Within PBEsol, rhombohedral CaAl₂ZrO₆ in R3, #146 is found to have a mean atomic volume of 10.1 Å^3/atom.
monoclinic ordered Zn₀.₅Cd₀.₅Se₂ in P2₁/c, #14 was studied in r2SCAN, where its mean atomic volume equals 22.8 Å^3/atom.
monoclinic ordered HgS₀.₆Se₀.₄ in Cm, #8 was studied in Stillinger-Weber (force field), where its mean atomic volume equals 26.3 Å^3/atom.
Ca2Pt2GaSn3 in Cm (at 1.5 GPa) was studied in PET-OMAD-S (machine-learned potential), where its mean atomic volume equals 20.9 Å^3/atom.
TaNi2B4 in Immm was studied in r2SCAN, where its mean atomic volume equals 8.6 Å^3/atom.
Al6AsP5 in Cm (-2% uniaxial strain along [001]) was studied in GFN1-xTB (tight binding), where its mean atomic volume equals 21.2 Å^3/atom.
VReSe3Te in Pm was studied in r2SCAN+D3(BJ), where its mean atomic volume equals 21.4 Å^3/atom.
Hg3AsCl2Br in Pm was studied in PBEsol (remark: doubtful), where its mean atomic volume equals 30.2 Å^3/atom.